PBEsol predicts that ordered In$_{0.875}$Al$_{0.125}$As (Pmm2) ((001)-plane biaxial strain: +4.5%) has a calculated band gap of 0.00 eV.

HSE06 predicts that a sheet of W2S3Se (+1% uniaxial strain along a shortest lattice vector) (remark: doubtful) has an ionization energy of 5.76 eV.

PBE gives B2 ScAl (Pm$\bar{3}$m) a density of states within about 0.2 eV of the Fermi level of 0.419 states/eV per atom and a mean Fermi velocity of 4.526 10⁵ m/s.

revTPSS gives LiBO$_2$ (lithium metaborate) (P2$_1$/c) (-2.25% uniaxial deformation along [001], cell otherwise fixed) a mean electron effective mass of 0.60 m_e.

rev-vdW-DF2 predicts that GaBAsSb (R3m) has a volume of 20.3 Å³/atom.

PBE+D3(BJ) gives Pb9TiO11 (P4) (-2.25% biaxial strain in the (001) plane, other dimensions held) a mean electron effective mass of 0.47 m_e.

PET-OMAD-S (machine-learned potential) gives tungsten chromium oxide (W$_3$CrO$_{12}$) (R$\bar{3}$) a shear modulus (Hill average) of 57.63 GPa, a Young's modulus (Hill average) of 111.1 GPa, an elastic constant C11 of 117.6 GPa, an elastic constant C12 of 1.42 GPa, an elastic constant C13 of -11.92 GPa and an elastic constant C33 of 120.6 GPa.

SCAN predicts that a sheet of WSSe (+1.5% biaxial strain in its plane) has a calculated band gap of 1.49 eV.

PET-OMAD-S (machine-learned potential) gives Ta$_2$O$_5$ (ditantalum pentoxide) (Cmmm) (+2% axial strain in the [010] direction) a lowest optical phonon at the zone centre (negative if imaginary) of 37.96 cm⁻¹.

PBEsol gives a sheet of NiPtO4 (+4% biaxial strain in its plane) an ionization energy of 7.25 eV.

PBE+D3(BJ) gives LiYPCl (R3m) (+2.25% biaxial strain parallel to (0001), zero out-of-plane strain) a mean distance to the nearest neighbour of 2.676 Å, a shortest distance from Li to its first shell of neighbours of 2.555 Å and a longest distance from Li to its first shell of neighbours of 2.555 Å.

GFN1-xTB (tight binding) gives ordered InP$_{0.75}$As$_{0.125}$Sb$_{0.125}$ (Cm) (applied [001]–[010] shear of +2.25%) an energy relative to the unstrained cell of -1.902 meV/atom and a shear stress of 0.397 GPa.